According to r²SCAN, Cs2Th(AsO4)2 (I4_1/amd, No. 141) has a V_zz(Cs) of 18.4 ×10²¹ V/m², an electric field gradient asymmetry η at the cesium nucleus of 0.91, an absolute value of the nuclear quadrupole coupling constant of cesium of 1.53 MHz, a highest nuclear quadrupole resonance frequency of cesium of 0.298 MHz, a V_zz(Th) of 7.28 ×10²¹ V/m² and an electric field gradient asymmetry η at the thorium nucleus of 0.00.